Simulation summary

| Compound | Space group | Case | Functional | Result |
|---|---|---|---|---|
| BiGa3Se2 | #139 | - | r2SCAN+rVV10 | crystallographic density D_x 7.12 g/cc; decomposition energy (negative if stable) 221 meV atom⁻¹; cohesive energy E_c 3.07 eV atom⁻¹; total density of states (TDOS) at E_F 0.31 per eV per atom |
| Pb3Ti2O7 | I4/mmm | - | r2SCAN+rVV10 | crystallographic density D_x 8.72 g/cc; decomposition energy (negative if stable) 56 meV atom⁻¹; cohesive energy E_c 5.58 eV atom⁻¹ |
| AlNaSe2 | #140 | - | r2SCAN+rVV10 | crystallographic density D_x 3.83 g/cc; decomposition energy (negative if stable) 12 meV atom⁻¹; cohesive energy E_c 3.77 eV atom⁻¹ |
| CaPd3V4O12 | Im-3 | - | DFT (r2SCAN) | crystallographic density D_x 6.22 g/cc; decomposition energy (negative if stable) 145 meV atom⁻¹; cohesive energy E_c 5.41 eV atom⁻¹; total density of states (TDOS) at E_F 0.36 per eV per atom |
| ScSbTe3 | R3m | - | r2SCAN+rVV10 | crystallographic density D_x 5.86 g/cc; decomposition energy (negative if stable) 15 meV atom⁻¹; cohesive energy E_c 3.67 eV atom⁻¹ |
| In3Se4 | #166 | - | DFT-PBEsol | crystallographic density D_x 6.29 g/cc; decomposition energy (negative if stable) -8 meV atom⁻¹; total density of states (TDOS) at E_F 0.15 per eV per atom |
| NbO4Sr2 | #64 | - | DFT (r2SCAN) | crystallographic density D_x 5.39 g/cc; decomposition energy (negative if stable) 28 meV atom⁻¹; cohesive energy E_c 6.10 eV atom⁻¹; total density of states (TDOS) at E_F 0.24 per eV per atom |
| Li5PtZn2 | #55 | - | DFT (r2SCAN) | crystallographic density D_x 5.06 g/cc; decomposition energy (negative if stable) 24 meV atom⁻¹; cohesive energy E_c 2.38 eV atom⁻¹; total density of states (TDOS) at E_F 0.32 per eV per atom |
| AgBi5Nb4O18 | #8 | - | DFT (r2SCAN) | crystallographic density D_x 7.87 g/cc; decomposition energy (negative if stable) 10 meV atom⁻¹; cohesive energy E_c 5.35 eV atom⁻¹ |
| CdTe4Zn3 | #160 | - | r2SCAN+rVV10 | crystallographic density D_x 5.71 g/cc; decomposition energy (negative if stable) 15 meV atom⁻¹; cohesive energy E_c 2.55 eV atom⁻¹ |
| Ca12Fe8GeO48Si3Zr8 | #82 | - | r2SCAN+U | crystallographic density D_x 4.24 g/cc; decomposition energy (negative if stable) -1 meV atom⁻¹ |
| LuMoO4 | #2 | spin-unpolarized | r2SCAN+rVV10 | crystallographic density D_x 7.56 g/cc; cohesive energy E_c 6.54 eV atom⁻¹ |